DFT results

| crystal | symmetry | system | method | remark | result |
|---|---|---|---|---|---|
| tetragonal IrO2 | P42/mnm, tetragonal | Hf impurity, element-rich limits at μi = μi(pure element) or where a vacancy formation energy reaches zero, other compounds neglected | optB86b-vdW on r2SCAN geometries | the same calculation in r2SCAN missed its lab check; this route is in doubt | equilibrium activation energy Q for diffusion via Ir vacancies in the Ir-rich limit, measured from its lowest-energy site 7.58 eV; activation energy for Ir-vacancy-mediated diffusion at equilibrium under O-rich conditions, referenced to the most stable site 4.74 eV |
| orthorhombic IrSi | Pnma, orthorhombic | Ta impurity, element-rich limits at μi = μi(pure element) or where a vacancy formation energy reaches zero, other compounds neglected | PBEsol on r2SCAN geometries | the same calculation in r2SCAN missed its lab check; this route is in doubt | equilibrium activation energy Q for diffusion via Ir vacancies in the Ir-rich limit, measured from its lowest-energy site 5.71 eV; activation energy for Ir-vacancy-mediated diffusion at equilibrium under Si-rich conditions, referenced to the most stable site 3.47 eV |